Computed values

La2ZnSnSe5 (Cmc21, #36) | r2SCAN+rVV10 | atomic volume: 25.7 Å3/atom
GdNiIn2 (Cmcm, #63) | DFT-r2SCAN | atomic volume: 20.9 Å3/atom
CaNiRuP2 (I-4m2) | DFT-r2SCAN | atomic volume: 15.0 Å3/atom
AgZnGaAl2 (P21/m, #11) | DFT-r2SCAN | atomic volume: 16.9 Å3/atom
Sr2InGaO5 (Cmc21, #36) | DFT-r2SCAN | atomic volume: 13.7 Å3/atom
Mn3Al2B2 (Cmmm) | DFT-r2SCAN | atomic volume: 10.9 Å3/atom
TiAl (I41/amd, #141) | DFT-r2SCAN | atomic volume: 16.2 Å3/atom
La6PdSn2 (P-62m, #189) | DFT-r2SCAN | atomic volume: 32.4 Å3/atom